Calculated properties

r²SCAN+rVV10 gives La6PtP2Se3 (C2/m, #12) a P 3p orbital occupancy per atom of 3.8, an occupied P 3p band centre relative to E_F of -2.53 eV, a Se 4p orbital occupancy per atom of 4.5 and an occupied Se 4p band centre relative to E_F of -4.02 eV.
r²SCAN+U gives BaFeIrO6 (P312) a Bader volume averaged over Ba sites of 25.7 Å3, a Bader volume averaged over Fe sites of 7.6 Å3, a Bader volume averaged over Ir sites of 10.4 Å3 and a Bader volume averaged over O sites of 15.1 Å3.